compound & system & method & remark & result \\
\hline
wurtzite AlN & phosphorus interstitial, defect charge of +5 & r²SCAN & its structure depends on the supercell's size & distance between P and its nearest Al neighbour 2.45 Å; radial force constant of the shortest P–Al pair 9.0 eV/Å² \\
bare Ru(0001) & band of the Ti-N stretch of N bonded to two C and Ti (one mode per cell) at the reacting site after the step Ti(NMe2)4 → Ti(NMe2)3* + NMe2*, 1.0 nm² cell & rev-vdW-DF2 & the product may have lower forms & average length of the stretching bonds 1.933 Å \\